r2SCAN predicts that orthorhombic KMoO₂(AsO₄) [Pnma] has an absolute value of the nuclear quadrupole coupling constant of molybdenum of 4.36 MHz, a highest zero-field quadrupole resonance frequency of the Mo nuclei of 1.21 MHz, an EFG tensor eigenvalue Vzz for As of -5.68 ×10²¹ V/m², an asymmetry parameter η of the As EFG tensor of 0.56, an absolute value of the nuclear quadrupole coupling constant of arsenic of 42.7 MHz and a highest zero-field quadrupole resonance frequency of the As nuclei of 22.5 MHz.

r2SCAN with spin–orbit coupling predicts that monoclinic CsThS₃ [C2/m] has a spin splitting ΔEVB of 0.00 meV, an α (VB spin splitting) of 0.00 eV Å, a SOC-induced conduction-band spin splitting of 0.00 meV and a spin-splitting parameter α of the conduction band of 0.00 eV Å.

r2SCAN predicts that hexagonal HfReSi [P-62m] has a g(EF) of 0.22 per eV per atom.

r2SCAN predicts that orthorhombic MgSn₂O₅ [Cmcm] has a m*_DOS (electrons) of 0.30 m0, an effective density of states in the conduction band at 300 K of 4.1e+18 cm⁻³, an energy separation between the two lowest conduction bands of 1.95 eV, a hole effective mass mh* of 1.9 m0, a m*_DOS,h of 5.6 m0 and a hole effective density of states (Nv) at 300 K of 3.3e+20 cm⁻³.

r2SCAN predicts that trigonal Ra₃Co₂H₁₂ [P-3m1] has an ab-plane hole mass of 31 m0 and a hole mass parallel to the c-axis of 49 m0.

r2SCAN gives tetragonal Zn₂GeSe₄ [I-42m] a Pugh's ratio B/G of 1.72, a longitudinal speed of sound of 3.80 km/s, a transverse wave speed cT of 2.17 km/s, an average speed of sound of 2.42 km/s, a Debye temperature (ΘD) of 248 K and a minimal lattice thermal conductivity (k_min) of 0.54 W/(m·K).

r2SCAN+rVV10 predicts that monoclinic C₁₃H₁₉NO [Cc] has a ΔHf of -0.1 eV atom⁻¹.

r2SCAN gives Sc2CoSn2 [I41/amd] a real part of the relative permittivity at 633 nm of 6.7 and an imaginary part of the dielectric function at 633 nm of 21.

r2SCAN gives trigonal CuNb₂CS₂ [P3m1] an atomic volume of 15 Å³/atom.

r2SCAN predicts that cubic Laves phase PrPt₂ has an optical absorption per unit volume of a small spherical particle in water between 400 and 700 nm of 13 μm²/μm³ and an optical absorption per unit volume of a small spherical particle in water between 700 and 1350 nm of 4.1 μm²/μm³.

r2SCAN+rVV10 gives tetragonal AgHg₂AlTe₄ [I-42m] a m*_DOS (electrons) of 0.060 m0, an effective density of states in the conduction band at 300 K of 3.7e+17 cm⁻³, an energy separation between the two lowest conduction bands of 1.94 eV, a hole effective mass mh* of 0.64 m0, a m*_DOS,h of 1.8 m0 and a hole effective density of states (Nv) at 300 K of 5.9e+19 cm⁻³.

r2SCAN gives tetragonal ordered Mg₀.₅Zn₀.₅S [P-4m2] an EFG tensor eigenvalue Vzz for Mg of -0.35 ×10²¹ V/m², an asymmetry parameter η of the Mg EFG tensor of 0.00, an absolute value of the nuclear quadrupole coupling constant of magnesium of 1.66 MHz, a highest zero-field quadrupole resonance frequency of the Mg nuclei of 0.499 MHz, an EFG tensor eigenvalue Vzz for Zn of 0.82 ×10²¹ V/m² and an asymmetry parameter η of the Zn EFG tensor of 0.00.

r2SCAN predicts that orthorhombic HfMnFe [Imma] has an EFG tensor eigenvalue Vzz for Hf of 2.74 ×10²¹ V/m², an asymmetry parameter η of the Hf EFG tensor of 0.78, an absolute value of the nuclear quadrupole coupling constant of hafnium of 223 MHz, a highest zero-field quadrupole resonance frequency of the Hf nuclei of 44.7 MHz, an EFG tensor eigenvalue Vzz for Mn of -3.34 ×10²¹ V/m² and an asymmetry parameter η of the Mn EFG tensor of 0.09.

r2SCAN gives triclinic Rh₂IrZn₉ [P-1] a ρλ product along the least favorable axis of 18.3 ×10⁻¹⁶ Ω m².

r2SCAN predicts that orthorhombic La₂CoCuAu [Cmcm] has a g(EF) of 0.81 per eV per atom.

r2SCAN predicts that tetragonal CaHfAu₄ [P4/mmm] has a CIE 1976 lightness of 70, a CIE a* of 9, a b* of -4 and a C*ab of 10.

r2SCAN shifted to the HSE06 gap predicts that orthorhombic RbPbCuF₆ [Imma] has a refractive index for 589 nm light polarised parallel to the a-axis of 1.99, a RI at 589 nm (along b) of 1.79 and a refractive index at 589 nm for light polarized along c of 1.97.

r2SCAN predicts that tetragonal Zr₃Pt₁₂Al [P4/mmm] has an optical absorption per unit volume of a small spherical particle in water between 400 and 700 nm of 7.8 μm²/μm³ and an optical absorption per unit volume of a small spherical particle in water between 700 and 1350 nm of 2.0 μm²/μm³.

r2SCAN+rVV10 gives triclinic C₈H₈OS₂ [P-1] an EFG tensor eigenvalue Vzz for O of -10.9 ×10²¹ V/m², an asymmetry parameter η of the O EFG tensor of 0.40, an absolute value of the nuclear quadrupole coupling constant of oxygen of 6.74 MHz and a highest zero-field quadrupole resonance frequency of the O nuclei of 1.96 MHz.

r2SCAN predicts that orthorhombic YPdGe₂ [Cmcm] has an interband part of Im ε(ω) at a photon energy of 3 eV of 12 and an interband part of Im ε(ω) at a photon energy of 5 eV of 8.7.

r2SCAN+rVV10 gives Sc3Bi2Te [C2/m] a reflectance (λ = 450 nm) of 43 %, a reflectance (λ = 550 nm) of 40 %, a reflectance (λ = 633 nm) of 40 % and a reflectance (λ = 650 nm) of 40 %.

r2SCAN+rVV10 predicts that monoclinic C₈H₁₀CdCl₂N₄ [Pc] has a ΔHf of -0.2 eV atom⁻¹.

r2SCAN gives monoclinic Na₂AgMgF₆ [P2₁/c] an average spin moment per Ag atom including induced moments of 1 μ_B.

r2SCAN predicts that tetragonal HoCu₂Si₂ [I4/mmm] has a bulk modulus of 128 GPa.